Calculated properties

* SrMgF4 (Cmc2_1, no. 36), (010) slab, film 22.1 angstroms in thickness: DFT (PBE) VBM depth below vacuum 7.9 eV
* Cd5STe4 (R3m), (11-20) surface, 4.6 Å film: DFT (PBE) VBM depth below vacuum 5.5 eV
* 4H-SiC (P6_3mc, no. 186), (10-10) slab, slab thickness 10.7 Å, H-passivated: DFT (PBE) VBM depth below vacuum 5.0 eV
* MoSTe, neutral point defect V_Te in a sheet, supercell size: 36 atoms: DFT (PBEsol) (remark: doubtful) VBM depth below vacuum 4.5 eV
* In2Ga2AlP5 (Imm2, no. 44), (010) slab, film 4.0 angstroms in thickness: optB88-vdW VBM depth below vacuum 5.4 eV
* ordered Mg0.5Zn0.5Te (P3m1, no. 156), (11-20) slab, film 8.8 angstroms in thickness: HSE06@PBE VBM depth below vacuum 6.1 eV
* Sb3InGa2Se6Te3, isolated sheet: r²SCAN+rVV10 (remark: doubtful) VBM depth below vacuum 4.6 eV
* CdI2-type MgBr2, isolated sheet, layer number N = 1: PBE+D2 VBM depth below vacuum 7.3 eV